Compound, Case, Method, Remark, "Minimum segregation energy over all sites, relative to a substitutional site in bulk Al (negative if bound) [eV]"
Ti solute in the Σ19 (331)/[1-10] symmetrical tilt grain boundary of fcc Al, 1 solute atom per 0.87 nm², r²SCAN, this method missed its lab check; may depend on the cell's size, -0.08